Calculated properties

## Hf₄Ni₇Ge₆ (No. 229), Pd_Ni center (6-fold site), 7.14% Pd-doped
r2SCAN results
length of lattice vector a: 7.868 angstrom
average nearest-neighbor distance at the 6-coordinate dopant site: 2.558 angstrom
change in average atomic volume: 1.091 %

## ordered RuGe₀.₅Si₀.₅ (No. 123), (110) surface, 8.3 Å thin film
rVV10 results
E_vac − E_F: 5.0 eV

## Al₂CoRu (No. 123)
RPBE results
remark: doubtful
electronic density of states near the Fermi level (within about 0.4 eV): 0.591 states/eV per atom

## AlCu₂InO₄ (No. 164), (11-20) surface, 6.2 Å thin film
HSEsol results
IP: 5.6 eV

## Ge2Si5C (I-4), (100) surface, 7.9 Å film
PBEsol results
E_vac − E_F: 4.7 eV

## ordered Ge₀.₅Si₀.₅O₂ (No. 65), (100) surface, 12.3 Å thin film
WC results
remark: doubtful: it includes the strain energy of another functional's geometry
γ_surf: 1.3 J/m^2

## Ni₂AsBi (No. 187), (11-20) surface, 3.8 Å thin film
PBEsol results
electronic density of states near the Fermi level (within about 0.2 eV): 0.582 states/eV per atom

## tetragonal CsAuCl₃, Zn_Au center (4-fold site), substituted fraction x = 1/6
PBE results
length of lattice vector a: 7.677 angstrom
lattice parameter c: 11.09 angstrom
average nearest-neighbor distance at the 4-coordinate dopant site: 2.426 angstrom
change in average atomic volume: -0.388 %

## ZnCdO2 (P4/mmm)
optB88-vdW results
compression modulus: 156 GPa

## Mo₃S₄Se₂ (No. 8)
r2SCAN+D3(BJ)-ATM results
remark: doubtful: it includes the strain energy of another functional's geometry
enthalpy of formation: -0.9 eV per atom

## VAlO3 (R-3), (0001) surface, 4.5 Å film
r2SCAN results
magnetic moment: 0.4 μ_B/atom

## TiSn₂Se₆ (No. 12), two-dimensional crystal, 2 ML
LDA results
electronic density of states near the Fermi level (within about 0.2 eV): 0.296 states/eV per atom

## IrRu (C2/m)
LDA results
calculated energy gap: 0.0 eV

## In2TeSe (Cm), sheet, 1 layer
r2SCAN+rVV10 results
CBM effective mass: 0.19 m₀

## As₂Se₃ (arsenic triselenide) (No. 12)
r2SCAN+D3(BJ) results
enthalpy of formation: -0.1 eV per atom
experiment: As2Se3 (phase not stated): formation enthalpy -102.6 kJ/mol

## rock-salt titanium carbide, (001) surface, 8.6 Å thin film
LDA results
remark: doubtful: it includes the strain energy of another functional's geometry
γ_surf: 2.1 J/m^2
experiment: TiC (Fm-3m): mean surface energy 1.19 J/m² (face)

## GeBi2Te4 (R-3m), sheet, 1 layer
SCAN results
calculated direct gap E_g,dir: 1.164 eV
experiment: bulk GeBi2Te4 (trigonal, R-3m): band gap 0.19 eV

## Ga₂AlAs₃ (No. 44), (010) surface, 18.1 Å thin film
LDA results
IP: 5.2 eV

## Ga₂AlN₃ (No. 44), (010) surface, 4.7 Å thin film
PBE results
remark: doubtful: it includes the strain energy of another functional's geometry
γ_surf: 1.9 J/m^2

## KLiHfN₂ (No. 25), neutral V_Li center, 30 atoms per supercell, pure elements as reference
LDA results
remark: doubtful: it includes the strain energy of another functional's geometry
energy of formation: 3.2 eV

## MoAg (No. 11), (010) surface, 6.1 Å thin film
PBEsol results
average nearest-neighbor distance: 2.538 angstrom
extent of the slab's atomic coordinates along the surface normal: 4.295 angstrom
closest atom–atom distance: 2.385 angstrom

## zinc-blende GaP (F-43m), (110) surface, 17.3 Å film
PBEsol+D3(BJ) results
IP: 5.3 eV
experiment: ionisation energy 5.98 eV (single crystal, (110) face, 1x1 surface)

## ordered Ga₀.₇₅Al₀.₂₅N (No. 156), (11-20) surface, 4.8 Å thin film
PBEsol results
remark: doubtful: it includes the strain energy of another functional's geometry
γ_surf: 2.0 J/m^2

## FeCo₃ (No. 221), (111) surface, 8.0 Å thin film
vdW-DF-cx results
electronic density of states near the Fermi level (within about 0.2 eV): 1.062 states/eV per atom
DOS spin polarization near E_F: -67.51 %
highest spin moment of any atom: 2.767 Bohr magnetons